r2SCAN+rVV10 gives a 3-atom Co cluster adsorbed on F-passivated Si(100)-2×1, one F bonded to every dimer atom (energetically lowest form found, including reactive binding to the surface) (remark: this method missed its lab check; an atom lies within the surface; it reacts with the surface, and a lower structure may well be missing; the reference is hcp Co, though this method puts fcc lower) an energy per atom relative to the bulk metal of 1.22 eV.